{"formula": "PbSnGe2", "sg": "Cm", "xc": "BLYP", "remark": "doubtful: it includes the strain energy of another functional's geometry", "formation energy per atom [eV atom⁻¹]": 0.17}
{"formula": "TiHfSr2O6", "sg": "I4/m", "xc": "r2SCAN meta-GGA", "remark": "doubtful: it includes the strain energy of another functional's geometry", "formation energy per atom [eV atom⁻¹]": -3.61}
{"formula": "Ni3PtCo3Mn", "sg": "P-4m2", "xc": "DFT (PBEsol)", "formation energy per atom [eV atom⁻¹]": 0.01}
{"formula": "ZrHfMg2O6", "sg": "P4/mmm", "xc": "DFT (PBEsol)", "formation energy per atom [eV atom⁻¹]": -2.66}
{"formula": "MoTiN2", "sg": "P-6m2", "xc": "DFT-LDA", "remark": "doubtful: it includes the strain energy of another functional's geometry", "formation energy per atom [eV atom⁻¹]": -1.37}
{"formula": "CdPb2SSe2", "sg": "Immm", "xc": "MACE-MPA-0 (machine-learned potential)", "formation energy per atom [eV atom⁻¹]": -0.53}
{"formula": "Zn3P2 (zinc phosphide)", "sg": "Ia-3", "measured": "Zn3P2 (P42/nmc): formation enthalpy = -165.3 kJ/mol (298 K)", "xc": "DFT (PBEsol)", "formation energy per atom [eV atom⁻¹]": -0.14}
{"formula": "YIn2Sc2N5", "sg": "R3m", "xc": "DFT (PBEsol)", "formation energy per atom [eV atom⁻¹]": -1.14}
{"formula": "SrGeCO", "sg": "P3m1", "xc": "DFT (PBEsol)", "formation energy per atom [eV atom⁻¹]": 0.14}
{"formula": "TaZr", "sg": "R-3m", "xc": "MACE-MPA-0 (machine-learned potential)", "formation energy per atom [eV atom⁻¹]": 0.25}
{"formula": "Bi4Ag4Hf2SrBa", "sg": "R3m", "xc": "DFT (PBE)", "remark": "doubtful: it includes the strain energy of another functional's geometry", "formation energy per atom [eV atom⁻¹]": -0.10}
{"formula": "Ta3VO10", "sg": "Cm", "xc": "DFT (PBE)", "formation energy per atom [eV atom⁻¹]": -2.65}
{"formula": "Ni3IrGe2Si2", "sg": "Pm", "xc": "DFT (PBE)", "formation energy per atom [eV atom⁻¹]": -0.40}
{"formula": "MgSiO3 (magnesium metasilicate)", "sg": "R3c", "measured": "MgSiO3 (Pbca): formation enthalpy = -1546 kJ/mol (298 K)", "xc": "SevenNet-0+D3(BJ) (machine-learned potential)", "formation energy per atom [eV atom⁻¹]": -2.75}
{"formula": "AuPtCs2F6", "sg": "Fm-3m", "xc": "PW91", "formation energy per atom [eV atom⁻¹]": -1.95}
{"formula": "L12 AuNi3", "xc": "AM05", "formation energy per atom [eV atom⁻¹]": 0.14}
{"formula": "Cr2Ti3Na4O12", "sg": "P1", "xc": "PBE+U", "formation energy per atom [eV atom⁻¹]": -2.67}
{"formula": "H2NiO2", "sg": "P3m1", "measured": "H2NiO2 (P-3m1): formation enthalpy = -529.7 kJ/mol, or -1.098 eV/atom (298 K)", "xc": "SCAN", "remark": "not the ground state; doubtful: it includes the strain energy of another functional's geometry", "formation energy per atom [eV atom⁻¹]": -0.94}
{"formula": "Cu3Au-type InPt3", "xc": "DFT (PBE)", "formation energy per atom [eV atom⁻¹]": -0.35}
{"formula": "PbGe", "sg": "P63/mmc", "xc": "r2SCAN meta-GGA", "formation energy per atom [eV atom⁻¹]": 0.35}
{"formula": "Pb2SnCGe2", "sg": "I-4m2", "xc": "PET-OMat-S (machine-learned potential)", "formation energy per atom [eV atom⁻¹]": 0.66}
{"formula": "1T-HfSe2", "sg": "P-3m1", "xc": "rev-vdW-DF2", "formation energy per atom [eV atom⁻¹]": -1.39}
{"formula": "InSc2AlN4", "sg": "P4/mmm", "xc": "r2SCAN meta-GGA", "remark": "doubtful: it includes the strain energy of another functional's geometry", "formation energy per atom [eV atom⁻¹]": -1.28}
{"formula": "Cu2BaO2", "sg": "I41/amd", "xc": "MACE-MPA-0 (machine-learned potential)", "formation energy per atom [eV atom⁻¹]": -1.43}
{"formula": "ordered AlP0.25As0.75", "sg": "Amm2", "xc": "PET-MAD-S 1.6 (machine-learned potential)", "formation energy per atom [eV atom⁻¹]": -0.64}
{"formula": "In3BN4", "sg": "P3m1", "xc": "SevenNet-l3i5 (machine-learned potential)", "formation energy per atom [eV atom⁻¹]": 0.22}
{"formula": "NbAlCs4Br12", "sg": "R-3m", "xc": "SevenNet-l3i5 (machine-learned potential)", "formation energy per atom [eV atom⁻¹]": -1.48}
{"formula": "W2NbTaS8", "sg": "Pm", "xc": "DFT (PBE)", "remark": "doubtful: it includes the strain energy of another functional's geometry", "formation energy per atom [eV atom⁻¹]": -0.65}
{"formula": "HfGe2SiO8", "sg": "Cmm2", "xc": "r2SCAN meta-GGA", "remark": "doubtful: it includes the strain energy of another functional's geometry", "formation energy per atom [eV atom⁻¹]": -2.45}
{"formula": "GeSe (germanium selenide)", "sg": "P63mc", "measured": "GeSe (Pnma): formation enthalpy = -50.3 kJ/mol (298.15 K)", "xc": "DFT-LDA", "formation energy per atom [eV atom⁻¹]": -0.07}
{"formula": "Sn3ZrSe8", "sg": "P-3m1", "xc": "PET-OMat-S (machine-learned potential)", "remark": "doubtful: it includes the strain energy of another functional's geometry", "formation energy per atom [eV atom⁻¹]": -0.58}
{"formula": "InSc6YN8", "sg": "Pmm2", "xc": "DFT (PBE)", "formation energy per atom [eV atom⁻¹]": -1.57}